Computed values

With MACE-MPA-0 (machine-learned potential), we obtain for gold at the nickel position in ScNi2Al3 in P6_3/mmc, #194 (1 in 16) a substitutional energy of 0.3 eV. Calculations on selenium at the antimony position (site 1 of 2) in hexagonal GST-147 (1 in 16) with r2SCAN+rVV10 yield a substitutional energy of 1.2 eV. Calculations on Li substituting for Ti in ZrTiSe4 in P2/m (1 in 4) with optB88-vdW (remark: doubtful: it includes the strain energy of another functional's geometry) yield a substitutional energy of 2.8 eV. With DFT (r2SCAN), we obtain for S substituting for N in PdCu3N in Pm-3m (1 in 8) a substitutional energy of 1.2 eV. With vdW-DF-C09, we obtain for As substituting for Bi in Na2InBiI6 in R3 (1 in 4) (remark: doubtful: it includes the strain energy of another functional's geometry) a substitutional energy of 1.1 eV. Calculations on radium at the potassium position in rhombohedral perovskite potassium niobate (1 in 7) with GAM (remark: doubtful: it includes the strain energy of another functional's geometry) yield a substitutional energy of 0.0 eV. With optPBE-vdW, we obtain for Ag substituting for Cd in NaCuCdS2 in P3m1 (1 in 9) (remark: doubtful) a substitutional energy of 0.7 eV. Calculations on iodine at the tellurium position in ordered ZnSe0.75Te0.25 in Pmm2, #25 (1 in 4) with r2SCAN+D3(BJ) yield a substitutional energy of 0.9 eV. With rVV10, we obtain for Sn substituting for In in InGa2AlP4 in P3m1 (1 in 4) (remark: doubtful: it includes the strain energy of another functional's geometry) a substitutional energy of 1.0 eV. Calculations on indium at the aluminum position in UNi4Al in F-43m, #216 (1 in 4) with MS1 (remark: doubtful: the run may have ended in a false, metastable or unconverged electronic or spin state) yield a substitutional energy of 0.8 eV. Calculations on lithium at the zinc position in ZnGa2SSe3 in P1, #1 (1 in 5) with DFT (r2SCAN) yield a substitutional energy of 0.4 eV. With PET-OMat-S (machine-learned potential), we obtain for zirconium at the aluminum position in 3C-aluminum nitride (1 in 27) a substitutional energy of 0.7 eV. Calculations on cadmium at the palladium position (site 2 of 3) in vysotskite (palladium sulfide) in P4_2/m, #84 (1 in 16) with DFT (r2SCAN) yield a substitutional energy of 0.0 eV. Calculations on W substituting for Nb in SrNbIr2Al in I-4m2 (1 in 5) with DFT (LDA) (remark: doubtful: it includes the strain energy of another functional's geometry) yield a substitutional energy of 0.9 eV. With DFT (r2SCAN), we obtain for Re substituting for Mg in chalcopyrite MgSiP2 in I-42d (1 in 16) a substitutional energy of 3.7 eV. With hybrid DFT (HSE06), we obtain for arsenic at the aluminum position in TiCu2Al in Fm-3m, #225 (1 in 8) a substitutional energy of 1.4 eV.